Calculated properties

Task: estimate the result of a mean-field microkinetic model on optB88-vdW//rev-vdW-DF2 (worse than guessing on published processes) for thermal atomic layer deposition of iridium on Ir(211) with iridium acetylacetonate (Ir(acac)3) followed by O₂ and then H₂ (doses: 10 Pa for 2 s then 100 Pa for 10 s then 100 Pa for 10 s, with 5 s purges, acac: acetylacetonate) (remark: this model missed its lab check; every site acts as a step edge in the model; the model has no sink for the precursor's carbon, so any that stays limits growth; no growth of Ir, with solid C favoured; that may be false, as this functional puts deposition too far uphill).
Answer: net Ir growth per cycle at 100 °C 0.00 atoms/nm²

Q: What does HSE06 give for V_As + F near the Al₂O₃/In₀.₅Ga₀.₅As(001) interface with cation termination (2.0 Å into the In0.5Ga0.5As from interface 1, the upper cation-terminated (001) face of In0.5Ga0.5As against Al2O3) (remark: one site in one model; includes a wider rearrangement of the stack; not checked against measurements)?
A: The F binding energy (positive if bound) relative to interstitial F 6.6 Å into In₀.₅Ga₀.₅As, Fermi level at the In₀.₅Ga₀.₅As VBM is 1.76 eV, the binding energy (positive if bound) relative to interstitial F 6.6 Å into the In₀.₅Ga₀.₅As, Fermi level at mid-gap of In₀.₅Ga₀.₅As is 1.55 eV and the Eb (positive = bound) vs. F_i at 6.6 Å depth in In₀.₅Ga₀.₅As, EF = E_CBM of In₀.₅Ga₀.₅As is 1.55 eV.

Q: What does RPBE ΔSCF on r2SCAN+rVV10 geometries give for a C atom (bonded to 3 H and Al) of intact adsorbed AlMe2(OiPr) on pristine W(110) (coverage 0.88 per nm²) (remark: its lab check passed, but had no case like this; at best metastable, as a reacted form is lower)?
A: The binding energy of the C 1s photoemission line (zero at the Fermi level, calibrated using one measured line) is 283.45 eV.

Q: What does rev-vdW-DF2//r2SCAN+rVV10 give for the etch reaction AgCl(s) + PMe3(g) → AgCl(PMe3)(g) of solid AgCl in Fm-3m (remark: only r2SCAN+rVV10 has a lab check's verdict)?
A: The overall ΔE per removed atom is 0.10 eV.

Q: What does LAK ΔSCF on r2SCAN geometries give for an In atom (neighbours O at 2.08, 2.12, 2.13, 2.33 and 2.38 Å; H at 1.93 Å; nearest metal In at 3.12 Å; 1.93 Å from the defect) at an O vacancy holding one H (charge +1; as H on metal; the missing O was bonded to 3 In and 1 Ga; nearest metals In at 2.1 Å, In at 2.3 Å, In at 2.3 Å, Ga at 2.4 Å and Ga at 3.7 Å) in amorphous phase of In-Ga-Zn-O with 3:2:1 cation stoichiometry (remark: not checked against measurements; a learned potential made the glass; without the cell's charged background, about 0.2 eV higher per unit of positive charge)?
A: The In 3d core-level shift (CLS) from the mean In binding energy in the pristine film is 0.13 eV.

Task: estimate the r2SCAN ΔSCF on r2SCAN+rVV10 geometries result for a C atom (in C10H9Ni; bonded to H, 2 C and Ni; one of 4 alike) of reacted NiCp2 (split into C10H9Ni (on Mo) and H (on Mo)) on bare Mo(110) (coverage 0.89 per nm²) (remark: not checked against measurements; other products may be lower).
Answer: EB(C 1s) + Φ(adsorbate-free surface) − EB(C 1s of C bonded to 4 H in gas-phase CH₄) -2.11 eV, initial-state C 1s binding energy shift (vs. C bound to 4 H in gaseous CH₄, work function of the adsorbate-free surface added) 2.09 eV and final-state (FS) term of the C 1s CLS (ref. C bound to 4 H in CH₄ gas, adsorbate-free surface WF added) -4.20 eV

Task: estimate the HSE06-D3(BJ)//r2SCAN+rVV10 result for the reaction O-AlEt2* + H2O2 → O-AlEt(OOH)* + C2H6 (co-reactant's ligand exchange; following O-H* + AlEt3 → O-AlEt2* + C2H6; the grafted Al is bonded to one O and one OH of the surface) on OH-terminated α-cristobalite SiO₂(101) with 4.9 OH nm⁻² as single silanols (1.63 nm² cell).
Answer: slab ε_LUMO referenced to the vacuum level (after the step, any evolved gas removed) -1.95 eV

Q: What does HSE06-D3(BJ)//r2SCAN+rVV10 with a ωB97M-V cluster correction give for the etch step (*Si)SiBr3 → *SiBr + SiBr2(g) (SiBr2 leaving; once the site has reacted with 2 HBr) on Si(100)-(2×1), with one H on each dimer atom (1.18 nm² cell) (remark: r2SCAN+rVV10 missed its lab check on barriers; may include the relief of strain in an etched pit; the saddle may be that of another motion)?
A: The reverse barrier from the adsorbed products is 0.25 eV.